Task: estimate the r2SCAN result for Nd2AlO3N (I4mm, no. 107) (remark: 4f moments left out).
Answer: net magnetic moment 0.00 μB/atom

Q: What does r2SCAN+rVV10 give for LiMoNS (Cm, no. 8)?
A: The net magnetic moment is 0.00 μB/atom.

Q: What does r2SCAN+rVV10 give for PtI3Cl (P-1)?
A: The net magnetic moment is 0.00 μB/atom.

Q: What does PBE give for La2Co2As (R-3m, no. 166)?
A: The net magnetic moment is 0.00 μB/atom.